Computed values

## Pb7In16TiO40 [Fmm2], (100) surface
r2SCAN meta-GGA results
surface energy per unit area: 0.8 J/m²

## delafossite AgInO2 (01-12) surface
r2SCAN meta-GGA results
ionisation energy: 5.5 eV